Calculated properties

Formula & System & Method & Remark & Result \\
\hline
free-standing (100) slab of polar orthorhombic (Pca21) ZrO$_2$ with 6 cation layers & polar axis c, 1×2 cell, bare, doped with 2 Al for Zr and 1 O vacancy per 51 Å² cell, dopants in the middle layers & r²SCAN+rVV10 & not checked against measurements; includes the doped film's leaving its phase; the k-mesh can miss a band edge & higher of the two faces' vacuum levels minus the valence band edge energy 7.59 eV; IP (surface with the lower vacuum level) 7.35 eV; depth of the conduction band minimum below the higher of the two surface vacuum levels 3.74 eV; electron affinity of the surface with the lower vacuum level 3.50 eV; calculated energy band gap (counting any surface states) 3.85 eV \\
gaseous GeMeI2 & name: diiodo(methyl)germanium & ωB97X-D3(BJ) & - & distance between the germanium and carbon atoms 1.960 Å; central atom–ligand distance d(Ge–I) 2.497 Å; carbon–germanium–iodine angle 108 degrees; I–Ge–I angle 109 degrees \\